Simulation summary

individual Rh atom on an uncovered InAs(110) substrate; r2SCAN+rVV10 (remark: this method missed its lab check on metal adatoms; one such structure, met by chance); adsorption energy from the free atom, once it has entered or rearranged the surface: -4.195 eV
single Cu adatom at an A-type step on Cu(111) with In in every other edge site; r2SCAN+rVV10 (remark: this method missed its lab check on metal adatoms; the added element's arrangement is assumed; one such structure, met by chance); adsorption energy from the free atom, once it has entered or rearranged the surface: -4.074 eV
a single Mo adatom on two layers of pseudomorphic Ag on Ru(0001); r2SCAN+rVV10 (remark: this method missed its lab check on metal adatoms; a lower site may have been missed; the added element's arrangement is assumed; one such structure, met by chance); adsorption energy from the free atom, once it has entered or rearranged the surface: -2.232 eV
isolated W adatom on W(110) with 0.25 ML of In substituted into the surface layer; r2SCAN+rVV10 (remark: this method missed its lab check on metal adatoms; the added element's arrangement is assumed; one such structure, met by chance); adsorption energy from the free atom, once it has entered or rearranged the surface: -8.355 eV